Computed values

HSE06 predicts that Ca on Al's site next to Li on Al's site in wurtzite AlN (P63mc) (charge 0, spin 1/2, about C1 symmetry, nucleus: Al with 4 N at 1.84 to 1.96 Å, 2.79 Å from the atom with the most spin) has a ²⁷Al C_Q of 11.5 MHz, an asymmetry parameter η of 0.21, a Voronoi atomic spin population ρ of 0.004 electrons, a spin-up minus spin-down s occupation in the atom's PAW sphere of -0.001 electrons and a N_d↑ − N_d↓ in the atom's PAW sphere of 0.003 electrons.
r²SCAN on HSE06 geometries gives a Ta interstitial (Ta_i) in α-Al2O3 (R-3c) (charge +2, spin 1/2, about Ci symmetry, nucleus: Al with 6 O at 1.80 to 2.01 Å, 2.9 Å from the atom with the most spin, mean of 2 alike) (remark: this charge is never the stable one; the sign means little, as η is near 1) a ²⁷Al C_Q of -3.15 MHz.